Calculated properties

When ordered AlAs0.5Sb0.5 [P-4m2] is calculated with hybrid DFT (HSE06), the calculated VBM–CBM gap is 1.32 eV. When ordered In0.5Al0.5N [R3m] (+0.8% isotropic strain within the (0001) plane) is calculated with HSE06@PBE, the calculated VBM–CBM gap is 1.91 eV. As measured, In0.5Al0.5N (alloy, wurtzite, P63mc) has an optical gap of 2.56 eV (film, sputtered on sapphire, degenerate n-type 10^20-10^21 cm-3, Burstein-Moss shifted).